First-principles data

Task: estimate the r2SCAN+rVV10 result for the reaction O-[C4H12NSi]* + MoCl5 → O-MoCl4* + [C4H12NSi]Cl at a full inhibitor layer of bis(dimethylamino)dimethylsilane (bound by SiMe2(NMe2)2 + H* → SiC4H12N* + C2H7N; 0.7 per nm²) on methylated a-SiO2 slab modeling SiOCH, bearing 2.8 Si-CH3 groups and 1.4 OH groups per nm² (cell footprint 1.45 nm²) (remark: one patch of a glass that a learned potential made; the slab may have a lower form).
Answer: Bader net atomic charge of the reacting O at the saddle point -1.49 e, Bader net atomic charge of the reacting Si at the saddle point 2.89 e, Bader net atomic charge of the reacting Mo at the saddle point 2.18 e and Bader net atomic charge of the reacting Cl at the saddle point -0.55 e